Calculated properties

When monoclinic CaGaGeN3 in Cc, No. 9 is calculated with HSE06, the theoretical band gap is 3.87 eV.

When monoclinic Ni4Sn3 in Pm, No. 6 is calculated with HSE06, the theoretical band gap is 0.00 eV.